{"compound": "CH₃-saturated Si(111), one CH₃ per top Si", "system": "one impact of a neutral 25 eV Ar atom, incident along the normal, on a line that passes 1.03 Å from H 2.3 Å above the top and 1.30 Å from H 2.3 Å above the top, slab at 0 K, depths below the host's highest atom, negative above it", "method": "r2SCAN molecular dynamics", "remark": "one trajectory, not a mean", "gain in potential energy (at 41 fs) [eV]": 5.28, "gain in potential energy (at 49.2 fs) [eV]": 10.90, "gain in potential energy (at 84.9 fs) [eV]": 14.01, "gain in potential energy (at 110.8 fs) [eV]": 16.62, "gain in potential energy (at 135.3 fs) [eV]": 13.96, "gain in potential energy (at 294.5 fs) [eV]": 13.22}
{"compound": "fluorinated monoclinic HfO₂(-111) with 18.3 F per nm², after 4.6 exchanges per nm² of O for 2 F", "system": "one impact of a neutral 50 eV Ar atom, incident along the normal, on a line that passes 0.85 Å from F 2.1 Å below the top and 1.61 Å from Hf 2.9 Å below the top, slab at 0 K, depths below the host's highest atom, negative above it", "method": "r2SCAN molecular dynamics", "remark": "one trajectory, not a mean", "gain in potential energy (at 25.7 fs) [eV]": 12.45, "gain in potential energy (at 26.7 fs) [eV]": 12.60, "gain in potential energy (at 48.5 fs) [eV]": 21.11, "gain in potential energy (at 89 fs) [eV]": 28.54, "gain in potential energy (at 202.4 fs) [eV]": 21.98, "gain in potential energy (at 274.3 fs) [eV]": 19.93}